Simulation summary

Compound; Space group; Method; Remark; Result
ScY3P4; Cmmm; r2SCAN; -; "volume-normalized absorption cross section of a small nanosphere in water (400–700 nm) 12 μm²/μm³; volume-normalized absorption cross section of a small nanosphere in water (700–1350 nm) 4.1 μm²/μm³"
Al2Li2SeS3; C2; r2SCAN; -; "E above hull 5 meV/atom; cohesion energy 4.13 eV atom⁻¹; theoretical density 2.45 g/cm3"
RbRe3Cl10; C2/m; r²SCAN+rVV10; -; "Rb 4p electron count per atom (filled states) 6.0; centroid of the occupied Rb 4p PDOS (E_VBM = 0) -9.51 eV; Re 5d electron count per atom (filled states) 5.2; centroid of the occupied Re 5d PDOS (E_VBM = 0) -3.48 eV; Cl 3p electron count per atom (filled states) 5.3; centroid of the occupied Cl 3p PDOS (E_VBM = 0) -3.20 eV"
MoTa4Se9S; R3m; r²SCAN+rVV10; metallic, and in good metals electrons carry most of the heat; "bulk-to-shear modulus ratio 1.64; v_l 3.32 km s⁻¹; S-wave velocity V_S 1.92 km s⁻¹; average elastic wave velocity v_m 2.14 km s⁻¹; Debye temperature (Θ_D) 228 K; κ_L,min 0.51 W/(m K)"
Zr2Pt2In; P4/mbm; r2SCAN; -; "In 5p electron count per atom (filled states) 2.4; occupied In 5p band center relative to the Fermi level -3.01 eV"
SrB2Se4; P2_1/c; r2SCAN; -; "m_e* (DOS) 3.4 mₑ; effective DOS N_c (T = 300 K) 1.6e+20 per cm³; E_CB2 − E_CB1 0.00 eV; effective hole mass 1.4 mₑ; valence-band density-of-states effective mass 2.3 mₑ; valence-band effective DOS at 300 K 8.7e+19 per cm³"
HgS2O7; P2_1/c; r2SCAN; -; "effective mass of holes at 2° to the ab-plane normal 2.9 mₑ; b-axis hole effective mass 6.7 mₑ; hole band mass in a direction inclined at 2° to [100] 6.8 mₑ"
monoclinic TaInO4; -; r2SCAN; -; "EFG V_zz (In) 3.66 ×10²¹ V/m²; electric field gradient asymmetry η at the indium nucleus 0.44; In NQCC (absolute value) 68.3 MHz; highest ν_NQR(In) 11.2 MHz; EFG V_zz (Ta) 11.1 ×10²¹ V/m²; electric field gradient asymmetry η at the tantalum nucleus 0.68"